Calculated properties

When BaSrF2Cl2 (space group R-3m) is calculated with PET-MAD-S 1.6 (machine-learned potential), the Hill-averaged shear modulus GH is 8.43 GPa, the Young's modulus E in the Hill approximation is 23.14 GPa, the elastic stiffness coefficient c11 is 48.24 GPa, the elastic stiffness coefficient c12 is 31.64 GPa, the elastic stiffness coefficient c13 is 25.58 GPa and the elastic stiffness coefficient c33 is 28.71 GPa.

We ran PBE on Cu2AlGaO4 (space group P-3m1) and found that its Hill-averaged shear modulus GH is 68.17 GPa, its Young's modulus E in the Hill approximation is 178.9 GPa, its elastic stiffness coefficient c11 is 248.2 GPa, its elastic stiffness coefficient c12 is 77.68 GPa and its elastic stiffness coefficient c13 is 89.51 GPa.

We ran SevenNet-0 (machine-learned potential) on NiPtGeSi (space group Pmn21) and found that its Hill-averaged shear modulus GH is 26.73 GPa, its Young's modulus E in the Hill approximation is 75.42 GPa, its Poisson's ratio (Voigt–Reuss–Hill average) is 0.410, its longitudinal wave velocity of the polycrystalline aggregate is 4.169 km/s, its shear sound speed (polycrystalline) is 1.624 km/s and its Debye temperature derived from elastic moduli is 224.7 K.

We ran PBE on Pb2CdTe3 (space group P-3m1) and found that its Hill-averaged shear modulus GH is 16.06 GPa, its Young's modulus E in the Hill approximation is 42.64 GPa, its elastic stiffness coefficient c11 is 61.57 GPa, its elastic stiffness coefficient c12 is 30.95 GPa and its elastic stiffness coefficient c13 is 31.62 GPa.

When GeSi4C4Sn (space group P3m1) is calculated with MACE-MPA-0 (machine-learned potential) (remark: doubtful: it relaxed to a cell whose proportions differ from the given one's by over 8%), the Hill-averaged shear modulus GH is 60.18 GPa, the Young's modulus E in the Hill approximation is 157.2 GPa, the elastic stiffness coefficient c11 is 238.1 GPa, the elastic stiffness coefficient c12 is 74.95 GPa, the elastic stiffness coefficient c13 is 94.60 GPa and the elastic stiffness coefficient c33 is 214.0 GPa.

We ran PBEsol on CdZnHf2O6 (space group R3) and found that its Hill-averaged shear modulus GH is 45.29 GPa, its Young's modulus E in the Hill approximation is 124.1 GPa, its elastic stiffness coefficient c11 is 293.7 GPa, its elastic stiffness coefficient c12 is 164.9 GPa and its elastic stiffness coefficient c13 is 95.77 GPa.

When Sc3GaP4 (space group Cm) is calculated with PET-MAD-S 1.6 (machine-learned potential), the Hill-averaged shear modulus GH is 14.98 GPa, the Young's modulus E in the Hill approximation is 42.01 GPa, the Poisson's ratio (Voigt–Reuss–Hill average) is 0.403, the longitudinal wave velocity of the polycrystalline aggregate is 5.757 km/s, the shear sound speed (polycrystalline) is 2.325 km/s and the Debye temperature derived from elastic moduli is 269.5 K.

When In4PAs2Sb (space group I-42m) is calculated with PBE, the Hill-averaged shear modulus GH is 24.58 GPa, the Young's modulus E in the Hill approximation is 62.86 GPa, the elastic stiffness coefficient c11 is 69.38 GPa, the elastic stiffness coefficient c12 is 36.22 GPa, the elastic stiffness coefficient c13 is 36.49 GPa and the elastic stiffness coefficient c33 is 68.63 GPa.

When Ti4AlN5 (space group R-3m) is calculated with MACE-MPA-0 (machine-learned potential), the Hill-averaged shear modulus GH is 148.8 GPa, the Young's modulus E in the Hill approximation is 369.6 GPa, the elastic stiffness coefficient c11 is 413.7 GPa, the elastic stiffness coefficient c12 is 136.1 GPa, the elastic stiffness coefficient c13 is 144.8 GPa and the elastic stiffness coefficient c33 is 471.9 GPa.

We ran PBE on CdHgTe2 (space group P-4m2) (remark: doubtful) and found that its Hill-averaged shear modulus GH is 11.65 GPa, its Young's modulus E in the Hill approximation is 31.41 GPa, its elastic stiffness coefficient c11 is 52.95 GPa, its elastic stiffness coefficient c12 is 20.38 GPa, its elastic stiffness coefficient c13 is 29.57 GPa and its elastic stiffness coefficient c33 is 44.54 GPa.

When MoPb2 (space group P6222) is calculated with LDA, the Hill-averaged shear modulus GH is 53.33 GPa, the Young's modulus E in the Hill approximation is 138.6 GPa, the elastic stiffness coefficient c11 is 168.8 GPa, the elastic stiffness coefficient c12 is 73.21 GPa, the elastic stiffness coefficient c13 is 83.40 GPa and the elastic stiffness coefficient c33 is 237.0 GPa.

When AlFe2Si (space group Fm-3m) is calculated with PET-OMat-S (machine-learned potential), the Hill-averaged shear modulus GH is 113.5 GPa, the Young's modulus E in the Hill approximation is 287.6 GPa, the elastic stiffness coefficient c11 is 330.0 GPa, the elastic stiffness coefficient c12 is 144.0 GPa, the elastic stiffness coefficient c44 is 129.7 GPa and the Poisson's ratio (Voigt–Reuss–Hill average) is 0.267.